HfO₂(-111) (monoclinic, hydroxylated, 2.3 terminal OH + 2.3 bridging OH + 2.3 H₂O per nm²), C atom (in C2H3O2; bonded to 2 O and C) of reacted acetic acid (split into C2H3O2 (on Hf) and H (on O)), areal coverage of 0.76 per square nanometer; HSE06 ΔSCF on r²SCAN+rVV10 geometries (remark: its lab check passed, but had no case like this; other products may be lower; less sure, as electrons probably drifted into a level that the hole pulls down); C 1s core-level binding energy (CLBE, from the surface's pre-adsorption vacuum level, aligned to one measured peak) 293.81 eV
reaction Ni(acac)2* → Ni(acac)* + acac* on Al/Ni-terminated NiAl(110) precovered with 1.8 acac per nm², 1.64 nm² cell, acac: acetylacetonate; optB88-vdW//rev-vdW-DF2 (remark: the same calculation in rev-vdW-DF2 missed its lab check on clean surfaces' barriers; DFT didn't follow the whole path; the clean surface's value is doubtful; it binds differently on the clean surface); ΔΔE_TS (covered − clean, each vs. gas phase) 0.22 eV
dissociation of adsorbed cyclo[C(CH₂CH₃)(SiI₂)CHCHCHCH] into adsorbed EtCp and SiI₂ on the Si-terminated (111) surface of CoSi₂; optB88-vdW//rev-vdW-DF2 (remark: not checked against measurements); reaction energy with each species adsorbed separately -0.33 eV
amorphous InGaZnO4 of low density (4.75 g/cm³), O atom (bonded to 1 Ga and 2 Zn; to 1 In, 1 Ga and 1 Zn without the defect; 2.35 Å from the defect) at an O vacancy (charge +2; the missing O was bonded to 2 In and 2 Zn; nearest metals Zn at 1.9 Å, Zn at 2.3 Å, In at 2.3 Å, In at 3.0 Å and Zn at 3.3 Å); HSE06 on r²SCAN geometries (remark: such values missed their lab check; a learned potential made the glass; the structure isn't a minimum in HSE06; includes a lasting rearrangement of the glass); C_Q(¹⁷O) 3.57 MHz
clean Mo(110) surface, Si atom (bonded to 2 N and 2 C) of intact adsorbed SiMe2(NMe2)2, areal coverage of 0.89 per square nanometer; PBEsol ΔSCF on r²SCAN+rVV10 geometries (remark: not checked against measurements; at best metastable, as a reacted form is lower; the hole is probably overscreened in this small cell); core-level Si 2p3/2 binding-energy shift (relative to Si bonded to 2 N and 2 C in gaseous SiMe2(NMe2)2, after adding the adsorbate-free surface's work function) 0.81 eV
(3NH₂ + NH₃)/AlN(0001) with one adsorbate on each top-layer Al, surface N atom (bonded to 2 H and Al, and to Hf of the adsorbate; donating 2 H bonds to N; 0.1 Å below the adsorbate-free surface's top heavy atom; one of 3 alike) beside intact adsorbed HfCl4, areal coverage of 1.00 per square nanometer; r²SCAN ΔSCF on r²SCAN+rVV10 geometries (remark: its lab check passed, but had no case like this; the slab has an unscreened polarization field); final-state term of ΔEB(N 1s) relative to the substrate peak 0.77 eV
aqueous species Fe(C₂H₃O₂)(OH)(H₂O)₄⁺, octahedral, sextet, ligand bound by 1 carboxyl O; ligand, in any protonation state: acetate; B3LYP-D4/C-PCM with 12 explicit outer waters; average Fe–O(carboxyl) bond length 2.123 angstrom; mean iron–oxygen distance for coordinated OH⁻ 1.894 angstrom; d_avg(Fe–OH₂) 2.077 angstrom; no. of H-bonds donated to outer H₂O 8; number of hydrogen bonds donated to the solute by outer-shell water molecules 4
aqueous conversion of [Fe(CN)5(H2O)]³⁻ (octahedral, singlet, ligand bound by 5 C) to [Fe(CN)5]³⁻ (trigonal bipyramidal, quintet, ligand bound by 5 C), balanced by liquid water; ligand, in any protonation state: cyanide; LC-ωPBE-D3(BJ)/SMD//B3LYP-D4 with no outer waters (remark: not checked against measurements; a species may have a lower form); standard Gibbs free energy change at 25 °C 71.2 kJ mol⁻¹
amorphous In-Ga-Zn oxide (In:Ga:Zn = 1:2:1), Ga atom (neighbours O at 1.82, 1.82, 1.87 and 1.88 Å; nearest metal Ga at 3.08 Å; 4.44 Å from the defect) at interstitial H (charge 0; as H on metal; nearest metals Zn at 1.9 Å, Ga at 2.7 Å, Ga at 3.0 Å, Ga at 3.2 Å and Zn at 3.4 Å); r2SCAN (remark: a learned potential made the glass; the structure isn't a minimum in HSE06; this form is never the stable one in HSE06); s-orbital spin population in the atom's PAW sphere 0.001 electrons; p component of the local spin magnetization in the PAW sphere 0.003 electrons; on-site d spin population (PAW sphere) 0.001 electrons
gas-phase protolysis Ir(acac)(CO)2 + HCl → IrCl(CO)2 + Hacac, Hacac: acetylacetone (enol), acac: acetylacetonate; PBE0-D3(BJ)//ωB97X-D3(BJ) (remark: the same calculation in ωB97M-V missed its lab check on activation energies; the saddle lies below the separated products); 298 K activation enthalpy for the singlet channel measured from the separated-reactant asymptote 62.7 kJ mol⁻¹
CH₃CHCH₂ on a tetragonal MoSi₂(110) surface terminated by both Mo and Si atoms; optB88-vdW//rev-vdW-DF2 (remark: the same calculation in rev-vdW-DF2 missed its lab check on binding energies); G_ads (harmonic), 10 Pa, 200 °C 0.20 eV; G_ads (harmonic), 10 Pa, 300 °C 0.48 eV; G_ads (harmonic), 10 Pa, 400 °C 0.77 eV
gaseous Mo(iPrCp)H⁻, sextet, anion of: hydrido(isopropylcyclopentadienyl)molybdenum; PBE0-D3(BJ)//ωB97X-D3(BJ) (remark: a ground state's spin is unsure); electronic spin-splitting energy, E(S = 1/2) − E(S = 5/2) 0.30 eV; relative electronic energy of the quartet state (sextet = 0) 0.36 eV
clean W(110) surface, reaction Hf(NMe2)4 → C8H23HfN4* + H* (by C-H scission; Hf(NMe2)4 = tetrakis(dimethylamido)hafnium) at a full inhibitor layer of C6H6 (bound by C6H6 → C6H5* + ½ H2; 2.7 per nm²), 1.48 nm² slab cell, gas phase at 10 Pa; transition-state theory on optB88-vdW//r²SCAN+rVV10 (remark: not checked against measurements; a product has no bond to the surface, and might desorb; with estimated vibrations); log10 of the rate constant of the reverse reaction in s⁻¹ at 250 °C 8.8
antipolar orthorhombic (Pbca) ZrO2 with Al on 6.25% of the cation sites and compensating vacancies on 1.56% of the O sites, clamped to the polar phase's (001) plane at -1% biaxial strain, in its own lowest orientation, one quasi-random Zr30Al2O63 cell; HSE06 on r²SCAN+rVV10 geometries (remark: not checked against measurements); calculated band gap Eg (counting any defect levels) 5.32 eV
polar orthorhombic (Pca21) HfO2 with La on 6.25% of the cation sites, Al on 6.25% of the cation sites and compensating vacancies on 3.12% of the O sites, stress-free, one quasi-random Hf28La2Al2O62 cell, single domain, axis 1 the long one and 3 along the polarization as counted from fluorite; LDA (remark: not checked against measurements; the polar phase is strongly distorted); d33 -2.6 pm/V; d31 1.6 pm/V; d32 -5.3 pm/V; d15 -1.7 pm/V; d24 11.4 pm/V; effective thin-film piezoelectric constant d33,f, clamped in plane, along c -3.98 pm/V
clean Rh(111) surface, Ru atom (bonded to 4 O, and to Rh of the surface) of intact adsorbed RuO4, areal coverage of 1.01 per square nanometer; RPBE ΔSCF on r²SCAN+rVV10 geometries (remark: not checked against measurements; partly dissociated, with a bond stretched by over 18%; at best metastable, as a reacted form is lower; less sure for a transition metal in a compound); Ru 3d5/2 binding energy shift relative to Ru bonded to 4 O in gas-phase RuO₄, with the work function of the adsorbate-free surface added -8.32 eV
beta-silicon nitride, Tiᵢ, charge 0, spin 1, about Ci symmetry, nucleus: Si with 4 N at 1.72 to 1.76 Å, 2.8 Å from the atom with the most spin, mean of 2 alike; PBEsol on HSE06 geometries (remark: this charge is never the stable one; the isotropic part lacks core polarization); ²⁹Si isotropic hyperfine coupling constant 1.97 MHz; anisotropic HF interaction constant b for ²⁹Si (defined by A∥ = a + 2b) -1.23 MHz
cyclo[C(CH₂CH₂)CHCHCHCHCH]* → cyclo[C(CHCH₂)CHCHCHCHCH]* + H* on Ru(10-15); RPBE//rev-vdW-DF2 (remark: not checked against measurements); reaction energy with each species adsorbed separately -0.53 eV
an extra O atom in amorphous Ti35Al15N50, in one cell, at the highest saddle of the easiest endless path, with nearby atoms Ti 1.80, Ti 1.94, N 2.41 Å away, without zero-point energy; r2SCAN (remark: not checked against measurements; a most stable site has a host atom moved to another place, and a lower one may have been missed; for H in metallic glasses such barriers are mostly above the measured ones; a learned potential made the glass); activation energy for diffusion 3.12 eV
ferroelectric lithium niobate, Cu_Li; G₀W₀@r²SCAN + r²SCAN relaxation energies (remark: less sure for a partly filled d or f shell; the carriers may be the host's own; a charge may not be stable; the host's gap is unsure; not converged with the cell's size; not checked against measurements); charge-state transition level (3+/4+) referenced to the VBM 0.55 eV
H₂/Ti₅Si₃(0001) with mixed Si/Ti termination; rev-vdW-DF2 (remark: the program warned about an electronic state); adsorption-induced change in zero-point energy 0.11 eV; net Bader charge of the adsorbate -0.08 e; work function shift on adsorption at 1 adsorbate per 1.44 nm² -0.10 eV; harmonic ν_max of the adsorbate 3541 1/cm
isolated Cu adatom on one Rh layer pseudomorphic with Ir(111); r²SCAN+rVV10 (remark: this method missed its lab check on metal adatoms; the program warned about an electronic state; the added element's arrangement is assumed); Eb of the adatom relative to the free atom (negative = bound) -3.497 eV
breaking of the B-O bond of [B(OH)₃-OH]⁻ with HF as the aqueous etchant, extra explicit H2O: 3, etchant: 1 mol/L, mechanism: dissociative; B3LYP-D4/C-PCM (remark: this method missed its lab check); Gibbs free energy increase at 25 °C between the two points that define the ωB97M-V barrier 33.2 kJ mol⁻¹
SiO₂/Si(001) structure after nitridation, N atom (bonded to 3 Si at 1.74 to 1.79 Å; 3.2 Å from the defect's centre; 2.1 Å into the amorphous SiO2 from the interface) at a Si dangling bond (backed by three Si, a centre of the Pb family) (charge -1; 1.0 Å into the Si from the interface) in a stack; r²SCAN ΔSCF on HSE06 geometries (remark: atoms' shifts narrowly missed their lab check; one small model of the interface); E_VBM(Si) − ECL(N 1s), calibrated to one experimental line 397.25 eV